Calculated properties

SrCaCdAsSb (Cmc21) (uniaxial strain ε = +1% along [100]) was studied in MS0, where its elastic strain energy equals 0.675 meV/atom and its σ (uniaxial, tension positive) equals 0.772 GPa.
Within MACE-MPA-0+D3(BJ) (machine-learned potential), scheelite-type YVO4 ((100) in-plane biaxial strain of -1%) is found to have an elastic strain energy of 1.547 meV/atom and a mean biaxial stress (tension positive) of -2.031 GPa.
MgCdZn2S4 (P-42m) (+2% biaxial strain parallel to (001), zero out-of-plane strain) was studied in r2SCAN, where its elastic strain energy equals 7.522 meV/atom and its mean biaxial stress (tension positive) equals 2.661 GPa.
Within r2SCAN+SOC, NaGeSb (P63mc) (+2% biaxial strain in the (0001) plane, other dimensions held) is found to have an elastic strain energy of 6.259 meV/atom and a mean biaxial stress (tension positive) of 1.691 GPa.
CaMg5Se6 (C2/m) ((100) in-plane biaxial strain of -0.5%) was studied in r2SCAN+rVV10, where its elastic strain energy equals 0.458 meV/atom and its mean biaxial stress (tension positive) equals -0.698 GPa.
Within PBEsol, Cs4Sn3PbSb4 (P3m1) (-2.4% biaxial strain parallel to (10-10), zero out-of-plane strain) is found to have an elastic strain energy of 8.002 meV/atom and a mean biaxial stress (tension positive) of -1.412 GPa.
Ta2O5 (C2/m) ((100) in-plane biaxial strain of -2%) was studied in PBEsol, where its elastic strain energy equals 6.034 meV/atom and its mean biaxial stress (tension positive) equals -2.723 GPa.
Within GFN1-xTB (tight binding), SnSi5 (I-4m2) (+2.4% uniaxial strain along [110]) is found to have an elastic strain energy of 3.160 meV/atom and a σ (uniaxial, tension positive) of 1.853 GPa.
Within PBEsol, IrPS (P213) (+3.6% strain along [001], no Poisson relaxation) is found to have an elastic strain energy of 25.66 meV/atom and a σ (uniaxial, tension positive) of 14.66 GPa.
Within LDA, CdAs2 (I4122) ((001) in-plane biaxial strain of -3%) is found to have an elastic strain energy of 8.814 meV/atom and a mean biaxial stress (tension positive) of -1.928 GPa.
Within PBEsol, BeZnSe2 (R3m) (uniaxial strain ε = +1% along [0001]) is found to have an elastic strain energy of 0.659 meV/atom and a σ (uniaxial, tension positive) of 1.266 GPa.
ScAgSSe (Cm) ((010) in-plane biaxial strain of -3%) was studied in optPBE-vdW, where its elastic strain energy equals 13.58 meV/atom and its mean biaxial stress (tension positive) equals -3.417 GPa.